Simulation summary

crystal, system, theory, R_N–F [angstrom], R_N–Cl [angstrom], Cl-N-F bond angle [degrees]
gaseous NFCl⁺, "singlet, cation of: chlorofluoronitrogen", ωB97X-D3(BJ), 1.274, 1.575, 112